First-principles data

Task: estimate the PBEsol result for Y4N2STeSe (P-1) (80% unlike-species pairs, P-1 ordering).
Answer: energy per atom referenced to the Cm atomic arrangement 1.679 meV atom⁻¹

Task: estimate the r2SCAN result for Mg2Cd2ZnS5 (P1) (55% unlike-species pairs, P1 ordering).
Answer: energy per atom referenced to the Cm atomic arrangement -1.315 meV atom⁻¹

Q: What does HSE06 give for AgGaSeSO8 (C2/m) (100% unlike-species pairs, C2/m ordering) (remark: doubtful: it includes the strain energy of another functional's geometry)?
A: The energy per atom referenced to the Cm atomic arrangement is -2.853 meV atom⁻¹.

Q: What does r2SCAN give for Cd2Zn2Hg2S3Se3 (P1) (56% unlike-species pairs, P1 ordering)?
A: The energy per atom referenced to the Cm atomic arrangement is -0.458 meV atom⁻¹.

Task: estimate the SevenNet-0 (machine-learned potential) result for Ag2HgSnS3Se (Pc).
Answer: energy per atom referenced to the Cm atomic arrangement 61.23 meV atom⁻¹

Task: estimate the HSE06+D3 result for AlGa3TeSeS2 (P1) (0% unlike-species pairs, P1 ordering).
Answer: energy per atom referenced to the Cm atomic arrangement 26.09 meV atom⁻¹

Q: What does PBEsol+U give for SrVSbO6 (P-1) (67% unlike-species pairs, P-1 ordering) (remark: doubtful: it includes the strain energy of another functional's geometry)?
A: The energy per atom referenced to the Cm atomic arrangement is -3.718 meV atom⁻¹.

Q: What does HSEsol give for Co2NiIr2Al5 (P1) (P1 ordering) (remark: doubtful: it includes the strain energy of another functional's geometry)?
A: The energy per atom referenced to the Cm atomic arrangement is 72.68 meV atom⁻¹.